Simulation summary

Calculations on LaTaO4 (space group Pbcm) with HSE06 yield a computed band gap with spin-orbit coupling of 4.19 eV.
Calculations on CsBa2ReO6 (space group P21/c) with r2SCAN yield a formation energy of -2.40 eV/atom.
With r2SCAN, we obtain for Pb3ZnTi4O12(11-20) (space group R3) a surface energy of 0.84 J/m2.
Calculations on cristobalite-type GeO2(101) (space group P41212) with r2SCAN yield a surface energy of 1.06 J/m2.
With r2SCAN, we obtain for Ta7MoN8 (space group P-6m2) a volume of 10.7 Å³/atom.
With r2SCAN, we obtain for the (010) surface of WMo2Ni3Pd3 (space group Pbcm) (no spin) a work function of 4.91 eV.
With r2SCAN, we obtain for CsSrMnCrN4 (space group P21/m) a volume of 16.8 Å³/atom.
With r2SCAN+rVV10, we obtain for Tl2Ba5F12 (space group R-3m) a formation energy of -3.71 eV/atom.